Computed values

Compound & Space group & System & Theory & Remark & Result \\
\hline
Mo3O8 & #4 & - & r2SCAN+U & - & net magnetic moment μ 0.00 μ_B/atom \\
NbAu2AgTe4 & #111 & - & r2SCAN+rVV10 & - & theoretical density 7.51 g/cm³; decomposition energy ΔEd (compound minus competing phases) 12 meV/atom; cohesion energy 3.66 eV per atom \\
stannite InZn2CuS4 & - & - & hybrid DFT (HSE06) & - & cell volume per atom 20.7 Å^3/atom \\
α-tellurium dioxide & #92 & (101) facet, slab: large & the study of adsorption in HSE06+D4 (starting from r2SCAN's structures) & - & E_ads of OH (HSE06+D4) 1.61 eV \\
rhombohedral perovskite NiLaO3 & - & - & r2SCAN+U & - & net magnetic moment μ 0.20 μ_B/atom \\
Ga32As8P23N & #23 & (102) facet & DFT (r2SCAN) & - & γ_surf 1.04 J m-2 \\
SmTaON2 (samarium tantalum oxynitride) & #31 & - & DFT (r2SCAN) & - & cell volume per atom 12.7 Å^3/atom \\
Bi2Ge2S5 & #164 & (0001) facet & r2SCAN+rVV10 & - & γ_surf 0.14 J m-2 \\
PtPdSi2 & #31 & - & DFT (r2SCAN) & - & K0 177 GPa \\
Ba3Ge(PF6)8 & C2 & - & HSE06+D3 & - & theoretical direct gap Eg^dir 7.63 eV; theoretical density 3.08 g/cm³; decomposition energy ΔEd (compound minus competing phases) 29 meV/atom \\
Al2FeLi3O6 & #12 & - & r2SCAN+U & - & K0 147 GPa \\
Ti5W7O20(PO4)8 & P-1 & - & r2SCAN+U & the magnetic order is undecided & net magnetic moment μ 0.03 μ_B/atom \\